amorphous Si3N4 with 4.3 F and 4.3 NH per nm², reaction N-H* + MoF6 → N-MoF5* + HF, 1.16 nm² cell
functional: r2SCAN+rVV10
remark: its edge-sharing tetrahedra may be unusually reactive; one patch of a glass that a learned potential made; the slab has a lower form
Mo-N distance of the bond formed in the reaction, in the product geometry: 1.89 Å